With RPBE//rev-vdW-DF2, we obtain for the elementary step SiH(CH3)3* → Si(CH3)3* + H* on the Ru(0001) surface precovered by 3.1 Me-amd nm⁻² (1.59 nm² cell, Me-amd: N,N'-dimethylacetamidinate) (remark: the barrier may be too high, as the path starts above the reactants' lowest state; the clean surface's cell may differ in width; the clean surface's value is doubtful) a ΔΔE_TS (covered − clean, each vs. gas phase) of 2.79 eV.
Calculations on the reaction Ir(C2H4)2(acac)* → Ir(CH3C(O)CC(CH3)O)(C2H4)2* + H* on Ir(111) precovered with 2.5 acac per nm² (1.61 nm² cell, acac: acetylacetonate) with RPBE//rev-vdW-DF2 (remark: the barrier may be far too high, as the path may not begin at the reactant's lowest pose; it binds differently on the clean surface) yield a ΔΔE_TS (covered − clean, each vs. gas phase) of 4.03 eV.